First-principles data

Q: What does transition-state theory on RPBE with PBEsol's prefactor give for an individual Bi atom on the (10-10) surface of Ru (remark: the same calculation in r2SCAN+rVV10 missed its lab check on barriers; the program warned about an electronic state; the slab's magnetism may be an artefact)?
A: The rate constant k_hop(25 °C) per path, second easiest direction is 0.00022 s⁻¹, the rate constant k_hop(100 °C) per path, second easiest direction is 0.33 s⁻¹, the rate constant k_hop(250 °C) per path, second easiest direction is 1400 s⁻¹ and the rate constant k_hop(400 °C) per path, second easiest direction is 140000 s⁻¹.

Q: What does LAK on r2SCAN geometries give for an In atom (bonded to 6 O; 3.86 Å from the defect) at interstitial H (charge +1; as a hydroxyl; nearest metals In at 2.5 Å, In at 2.6 Å, In at 2.8 Å, In at 2.9 Å and Ga at 3.1 Å) in In-Ga-Zn oxide (amorphous, 2:3:1 metal atomic ratio) (remark: such values missed their lab check, which had only other elements; a learned potential made the glass)?
A: The ¹¹⁵In quadrupolar coupling constant C_Q is 223 MHz.

Q: What does LAK on r2SCAN geometries give for a Zn atom (neighbours O at 1.95, 1.98, 2.04 and 2.10 Å; nearest metal Zn at 2.85 Å; 3.1 Å from the defect) at an O vacancy with one H 4.7 Å away (charge 0; as H on metal; the missing O was bonded to 1 In and 2 Zn; the metals nearest to the vacant site are In at 1.6 Å, Zn at 2.2 Å, Zn at 2.4 Å, Zn at 3.1 Å and Ga at 3.4 Å) in In-Ga-Zn oxide (amorphous, 1:1:2 metal atomic ratio) (remark: not checked against measurements; a learned potential made the glass; it may ionize in a larger cell; the isotropic part lacks core polarization; this form is never the stable one in HSE06)?
A: The zinc-67 isotropic hyperfine constant is 4.1 MHz, the ⁶⁷Zn hyperfine principal value (smallest in magnitude) is 3.9 MHz, the ⁶⁷Zn hyperfine tensor eigenvalue of second-largest magnitude is 4.1 MHz and the largest-magnitude principal component of the zinc-67 hyperfine interaction is 4.4 MHz.

Task: estimate the ωB97X-D3(BJ) result for the gas-phase reaction Hf(CH3)2Cp2 + Si(NH2)4 → Hf(CH3)2(NH2)Cp + Si(NH2)3(cyclo[CHCHCHCHCH]) (second reactant: a molecular model of an amino group; surface modeled: silicon nitride).
Answer: ΔS_r(T = 298 K, P = 1 bar) 69.7 J/(mol K) and change in zero-point energy on reaction -15.5 kJ/mol